hexagonal mercury sulfide (HgS) (space group P6_3mc), (10-10) slab, 3.7 Å thick layer
functional: DFT-LDA
electron affinity: 4.59 eV

tetragonal Sr2HfSnO6(100) surface (space group I4/m), 11.3 Å thick layer
functional: HSE06 hybrid DFT
electron affinity: 2.62 eV

zinc oxide (ZnO), (10-10) slab, 11.4 Å thick layer
functional: PBE0@PBE
electron affinity: 4.55 eV
measured: electron affinity = 4.6 eV (single crystal, (10-10) face, sputtered and annealed, extrapolated to time zero after annealing, ARUPS)

2H ε-gallium selenide, two-dimensional (2D) nanosheet, 3 layers thick
functional: r2SCAN+D3(BJ)
electron affinity: 3.86 eV
measured: GaSe (phase not stated): electron affinity = 3.35 eV

B1 rubidium bromide(001) surface, 13.6 Å thick layer
functional: DFT (PBEsol)
electron affinity: 1.61 eV

monoclinic ZrSnS4 (space group P2/m), two-dimensional (2D) nanosheet, 2 layers thick
functional: HSE06 hybrid DFT
electron affinity: 6.15 eV

monoclinic silica (SiO2) (space group Cc), (010) slab, 13.1 Å thick layer
functional: DFT (PBEsol)
electron affinity: 4.93 eV
measured: SiO2 (amorphous): electron affinity = 0.9 eV (300 K, approximate)

niningerite (magnesium sulfide), (110) slab, 9.2 Å thick layer
functional: DFT (PBEsol)
electron affinity: 3.53 eV

tetragonal ordered Hf0.5Ti0.5O2(100) surface (space group I-4m2), 3.9 Å thick layer
functional: DFT (PBE)
electron affinity: 3.58 eV

Rh2O3 (space group R-3c), (0001) surface, 7.0 Å film
functional: DFT-LDA
electron affinity: 4.79 eV

rhombohedral NbSiC2(11-20) surface (space group R3m), 6.4 Å thick layer
functional: r2SCAN+rVV10
electron affinity: 4.09 eV

rhombohedral ordered Ga0.2Al0.8P(11-20) surface (space group R3m), 3.9 Å thick layer
functional: PBE+D3(BJ)
electron affinity: 3.84 eV